First-principles data

When sodium orthothiostannate (Na₄SnS₄) (P4̄2₁c, #114) is calculated with r2SCAN, the largest longitudinal piezoelectric stress constant is 0.17 C/m2, the maximum d33 over all directions is 10.0 pC/N, the highest shear-mode piezoelectric charge coefficient is 22.9 pC/N, the unsigned hydrostatic piezo coefficient dh is 0.0 pC/N, the maximum longitudinal g coefficient is 139 mV m/N and the largest electromechanical coupling k_t² is 1.1 %.
We ran r2SCAN+SOC on holes in příbramite (copper antimony diselenide) (remark: The undoped crystal's own electrons and holes change the coefficient by 10 μV/K or more up to 10¹⁸ per cm³ at 600 K and up to 10²⁰ at 900 K, and the second set's often at heavier doping and lower temperature too. Those values, of which some even have their sign reversed, hang on the gap, and on giving electrons and holes the same relaxation time. r2SCAN usually makes a gap too narrow. HSE06 gives these bands a gap of 1.14 eV) and found that its Seebeck coefficient α for a doping density of 1e+18/cm³ at 600 K is 343 μV K⁻¹, its Seebeck coefficient α for a doping density of 1e+19/cm³ at 600 K is 513 μV K⁻¹, its Seebeck coefficient α for a doping density of 1e+20/cm³ at 600 K is 322 μV K⁻¹ and its Seebeck coefficient α for a doping density of 1e+21/cm³ at 600 K is 144 μV K⁻¹.
When holes in Ca5Mo2N7 (P-1) is calculated with r2SCAN+SOC (remark: The undoped crystal's own electrons and holes change the coefficient by 10 μV/K or more up to 10¹⁸ per cm³ at 900 K, and the second set's often at heavier doping and lower temperature too. Those values hang on the gap, and on giving electrons and holes the same relaxation time. r2SCAN usually makes a gap too narrow. HSE06 gives these bands a gap of 2.20 eV; The holes are so heavy that they may hop rather than move in bands, which the calculation assumes), the maximum power factor per unit relaxation time (PF/τ) at 300 K is 5.3 ×10¹⁰ W/(m K² s), the maximum power factor per unit relaxation time (PF/τ) at 600 K is 4.9 ×10¹⁰ W/(m K² s) and the maximum power factor per unit relaxation time (PF/τ) at 900 K is 3.9 ×10¹⁰ W/(m K² s).
We ran PBEsol+SOC on ZrTa₂Al₄ (I4/mmm, #139) and found that its plasma frequency ωp is 1.8 eV, its r.m.s. band velocity at the Fermi level is 0.32 ×10⁶ m/s, its Allen–Dynes logarithmically averaged phonon energy is 18 meV, its λ-weighted rms phonon frequency √⟨ω²⟩ is 22 meV, its EPC constant λ × second moment of the phonon energy ⟨ω²⟩ is 69 meV² and its phonon energy at which the cumulative electron-phonon coupling λ(ω) reaches half its total is 15 meV.